DFT results

We ran DFT-r2SCAN on Ag3B5O9 [P212121] (temperature: 450) and found that its κL along c at 450 K (r2SCAN-BTE) is 1.27 W/(m·K).